DFT results

Experimentally, Sb2O3 (senarmontite, Fd-3m) at ambient pressure has a band gap of 4.2 eV. When Sb2O3 [P21/m] (at 8 GPa) is calculated with HSE06+D3(BJ), the calculated band gap is 3.01 eV.

When Ti3VSiC2 [Cmcm, No. 63] is calculated with PBEsol, the elastic Debye temperature is 739.5 K.

We ran PBEsol on Ba2Fe13O22 [Cmce, No. 64] (remark: doubtful) and found that its formation energy is -1.49 eV per atom.

When Ta2Re [I4/mmm, No. 139] (at the lattice parameters of Ta2Cr) is calculated with r²SCAN, the density of states within about 0.2 eV of the Fermi level is 0.315 states/eV per atom, the mean Fermi velocity is 8.406 10⁵ m/s, the shear modulus (Hill average) is 157.0 GPa, the Young's modulus (Hill average) is 406.3 GPa, the elastic constant C11 is 571.7 GPa and the elastic constant C12 is 216.9 GPa.

When Ba2SrCu3As3 [R32, No. 155] (-0.5% strain applied along the [11-20] axis) is calculated with PBEsol, the volume is 23.3 Å³ per atom.

When C22H24S2 [P-1, No. 2] (at 0.5 GPa) is calculated with GAM (remark: doubtful), the hole mass (harmonic mean over directions) is 3.640 m_e.

We ran MVS on VCu3 [Pm-3m, No. 221] and found that its net magnetic moment is 0.79 μB per atom.

We ran r²SCAN on RuSn2 [I4/mcm, No. 140] (under uniaxial strain of -2.4% in the [100] direction, other dimensions fixed) and found that its mean distance to the nearest neighbour is 2.761 Å, its shortest distance from Ru to its first shell of neighbours is 2.761 Å and its longest distance from Ru to its first shell of neighbours is 2.885 Å.

We ran r²SCAN on Rh2Pt4In7Sn [Pm, No. 6] and found that its volume is 20.8 Å³ per atom.

When Ta2MoCo8Ni [P3m1, No. 156] is calculated with PBEsol, the net magnetic moment is 0.33 μB per atom.

We ran r²SCAN on Rh3Co5 [I-4m2, No. 119] (at the lattice parameters of Rh3Ir5) and found that its net magnetic moment is 1.66 μB per atom.

We ran HSE12 on La3Cu2Ga4 [C2/m, No. 12] and found that its volume is 22.5 Å³ per atom.

When Al3B3P4As2 [P3m1, No. 156] is calculated with HSE06, the lowest optical phonon at the zone centre (negative if imaginary) is 61.68 cm⁻¹.

We ran PBEsol on Ca2Rh3Pt [R-3m, No. 166] (remark: without LO-TO splitting) and found that its highest zone-center phonon frequency is 263 cm⁻¹.

We ran MACE-MPA-0 (machine-learned potential) on MnAl6Sn2 [P-62m, No. 189] (remark: without LO-TO splitting) and found that its highest zone-center phonon frequency is 290 cm⁻¹.

We ran PET-OMat-S (machine-learned potential) on In2AgAu3Sn3 [P3m1, No. 156] and found that its elastic constant C44 is 10.87 GPa, its Poisson's ratio (Hill average) is 0.400, its longitudinal speed of sound in a polycrystal is 2.814 km/s, its transverse speed of sound in a polycrystal is 1.150 km/s and its elastic Debye temperature is 133.4 K.

We ran N12 on LaIr2Zn2 [I4/mmm] and found that its elastic constant C33 is 185.9 GPa, its elastic constant C44 is 18.83 GPa and its Poisson's ratio (Hill average) is 0.403.

When zircon-type ScVO4 [I41/amd] (+1.5% biaxial strain in the (110) plane) is calculated with HSE06, the strain normal to the (110) plane is -1.752 %.

We ran WC on LaPd6As [P4/mmm, No. 123] and found that its calculated band gap is 0.00 eV.

When SbAs3Te6 [P21/m, No. 11] is calculated with PET-MAD-S 1.6 (machine-learned potential) (remark: without LO-TO splitting), the highest zone-center phonon frequency is 206 cm⁻¹.

When Mg4CdHgSn2Se8 [Pm] is calculated with PBEsol, the mean electron effective mass is 0.17 electron masses.

We ran SevenNet-0 (machine-learned potential) on Pb4Si3 [R3m] and found that its formation energy is 0.46 eV per atom.

We ran HSE06 on GeHfS2Te2 [P-3m1, No. 164] (remark: doubtful: it includes the strain energy of another functional's geometry) and found that its formation energy is -0.49 eV per atom.

When DyRbSe2 [R-3m] is calculated with MACE-MPA-0 (machine-learned potential), the shear modulus (Hill average) is 22.63 GPa, the Young's modulus (Hill average) is 55.82 GPa, the elastic constant C11 is 69.41 GPa, the elastic constant C12 is 17.55 GPa, the elastic constant C13 is 18.25 GPa and the elastic constant C33 is 66.97 GPa.

When Sc6ZrNb [Pmm2] is calculated with rSCAN, the density of states within about 0.2 eV of the Fermi level is 1.333 states/eV per atom.

We ran rVV10 on UFe4Al [F-43m] (remark: doubtful) and found that its net magnetic moment is 0.75 μB per atom.

When POI3 [Pmn21, No. 31] (+0.5% strain applied along the [001] axis) is calculated with HSE06+D3, the volume is 41.1 Å³ per atom.

In the lab, ZnP2 (black modification (type 2)) at ambient pressure shows a band gap of 1.6 eV (single crystal, 2 K, from C exciton series, E parallel to c). We ran M05-2X on ZnP2 [Pna21] (at 20 GPa) and found that its calculated band gap is 3.99 eV.

We ran GW (G0W0@PBE) on trigonal potassium hexafluorogermanate (+2.4% equibiaxial strain in (0001)) and found that its calculated smallest direct gap is 10.34 eV.

When MgTiF6 [Fm-3m] is calculated with MACE-MPA-0 (machine-learned potential), the lowest optical phonon at the zone centre (negative if imaginary) is 12.39 cm⁻¹.

When YRh2GeP [I4mm, No. 107] is calculated with MACE-MPA-0 (machine-learned potential), the shear modulus (Hill average) is 58.87 GPa, the Young's modulus (Hill average) is 154.9 GPa, the elastic constant C11 is 239.3 GPa, the elastic constant C12 is 89.22 GPa, the elastic constant C13 is 103.0 GPa and the elastic constant C33 is 197.2 GPa.

Experiment gives As2Se3 (amorphous) an optical gap of 1.8 eV (bulk glass). When arsenic selenide [Pnma, No. 62] is calculated with r2SCANh, the calculated band gap is 1.37 eV.